We ran HSE06@PBE on Zn5MgO6 [R3] (external pressure of 6 GPa) and found that its computed lowest direct band-gap energy E_dir is 2.997 eV. When Zr3HfO8 [Amm2] is calculated with HSE06@PBE, the computed lowest direct band-gap energy E_dir is 6.225 eV.